| compound | system | theory | remark | electronic energy of the first saddle point (Si–O bond making with H transfer) relative to the separated-reactant asymptote [kJ/mol] |
|---|---|---|---|---|
| Si–O bond-breaking reaction in the etching of SiO2 by aqueous OH⁻ with N(CH3)4⁺, modeled by the SiF3-OSiH3 cluster | 3 extra explicit H2O, [preassociated etchant] = 1 M, associative mechanism | ωB97M-V/SMD//B3LYP-D4 | this method missed its lab check; no saddle was found, so a constrained structure stands in for it | -25.0 |